Computed values

We ran r²SCAN+rVV10 on Sr2CaH6 (P-3m1, trigonal) and found that its m*_DOS,e is 1.23 m_0, its effective electron mass mn* in the direction of lowest mass is 0.52 m_0, its effective electron mass mn* in the direction of largest mass is 0.53 m_0, its splitting between the lowest and next conduction bands at the conduction band minimum is 1.81 eV, its hole density-of-states effective mass is 0.35 m_0 and its hole effective mass in the lightest direction is 0.36 m_0. When Cd6Nb6O19Se2 (I-42d, tetragonal) is calculated with DFT-r2SCAN, the formation energy is -2.27 eV/atom. When CaAl2Se4 (P4/nbm, tetragonal) is calculated with DFT-r2SCAN, the mass per unit volume is 3.84 g/cm^3 and the cohesive energy per atom is 4.17 eV/atom. We ran DFT-r2SCAN on Ba2(O2)F2 (C2/m, monoclinic) and found that its volume is 18.0 A^3/atom.